First-principles data

r²SCAN+D3(BJ) run on CuC2N3 (space group Cmcm), sheared by +3.6% between the [001] and [100] axes finished: median energy of the optical transitions = 5.550 eV, energy relative to the unstrained cell = -0.009 meV/atom, shear stress = 0.022 GPa